Calculations on Hf₅Ge₃C (space group #193) with r²SCAN yield an atomic volume of 17.0 Å^3/atom.